SOGGA predicts that InGa2P2As [Imm2] has a theoretical band gap E_g of 0.8 eV. vdW-DF2 gives a (10-11) film of Ta6Mo (about 8 Å thick ({653} on the underlying cubic axes), with Hf for the outermost Ta) a theoretical band gap E_g of 0.0 eV.